Calculated properties

According to PET-OMat-S (machine-learned potential), RhZn2Al (I-4m2) has a G_H of 46.16 GPa, a modulus of elasticity (Hill average) of 123.9 GPa, a single-crystal elastic constant C11 of 158.1 GPa, a single-crystal elastic constant C12 of 136.9 GPa, a single-crystal elastic constant C13 of 97.31 GPa and a single-crystal elastic constant C33 of 199.6 GPa.
At the SevenNet-l3i5 (machine-learned potential) level, ordered Ba0.5Ca0.5PtO3 (Amm2) shows a G_H of 52.04 GPa, a modulus of elasticity (Hill average) of 137.9 GPa, a maximum zone-centre phonon frequency ω_max of the modelled cell of 613.6 cm^-1, an E_mix (ref. CaPtO3 and BaPtO3, both Cmcm) of 27.15 meV/atom, a Voigt-Reuss-Hill Poisson ratio ν_VRH of 0.325 and a longitudinal wave speed c_L in a polycrystal of 4.883 km/s.
At the MACE-MPA-0 (machine-learned potential) level, KB3S5 (P1) shows a G_H of 10.55 GPa, a modulus of elasticity (Hill average) of 27.91 GPa, a Voigt-Reuss-Hill Poisson ratio ν_VRH of 0.323, a longitudinal wave speed c_L in a polycrystal of 4.513 km/s, a transverse wave speed c_T in a polycrystalline solid of 2.307 km/s and a Debye temperature from elastic wave velocities of 276.3 K.
At the PET-OMat-S (machine-learned potential) level, NiCuAl2 (P4/mmm) shows a G_H of 56.35 GPa, a modulus of elasticity (Hill average) of 148.9 GPa, a single-crystal elastic constant C11 of 248.6 GPa, a single-crystal elastic constant C12 of 45.35 GPa, a single-crystal elastic constant C13 of 123.7 GPa and a single-crystal elastic constant C33 of 166.0 GPa.
At the PET-OMat-S (machine-learned potential) level, ZrIn2Ga (I4/mmm) shows a G_H of 56.79 GPa, a modulus of elasticity (Hill average) of 139.4 GPa, a single-crystal elastic constant C11 of 147.2 GPa, a single-crystal elastic constant C12 of 79.72 GPa, a single-crystal elastic constant C13 of 37.44 GPa and a single-crystal elastic constant C33 of 164.1 GPa.
At the PBEsol level, rock-salt sodium bromide (Fm-3m) shows a G_H of 12.20 GPa, a modulus of elasticity (Hill average) of 30.81 GPa, a single-crystal elastic constant C11 of 45.95 GPa, a single-crystal elastic constant C12 of 9.52 GPa and a single-crystal elastic constant C44 of 9.28 GPa. Experimentally, it has a shear modulus of 11 GPa (cubic, 293 K, polycrystalline average calculated from single-crystal elastic data), a Young's modulus of 28 GPa (cubic, 293 K, polycrystal average from single-crystal data), a C11 of 40.37 GPa (NaCl type, single crystal, 298 K, adiabatic), a C12 of 9.7 GPa (rock-salt, single crystal, 293 K) and a C44 of 9.7 GPa (rock-salt, single crystal, 293 K).
At the MACE-MPA-0 (machine-learned potential) level, BSi2P (I-42d) shows a G_H of 58.59 GPa, a modulus of elasticity (Hill average) of 150.2 GPa, a single-crystal elastic constant C11 of 167.2 GPa, a single-crystal elastic constant C12 of 86.32 GPa, a single-crystal elastic constant C13 of 87.18 GPa and a single-crystal elastic constant C33 of 179.0 GPa.
At the PET-OMAD-S (machine-learned potential) level, LaPtZn (P-6m2) (remark: doubtful: it relaxed to a cell whose proportions differ from the given one's by over 8%) shows a G_H of 8.79 GPa, a modulus of elasticity (Hill average) of 25.43 GPa, a single-crystal elastic constant C11 of 127.0 GPa, a single-crystal elastic constant C12 of 121.3 GPa, a single-crystal elastic constant C13 of 62.75 GPa and a single-crystal elastic constant C33 of 70.82 GPa.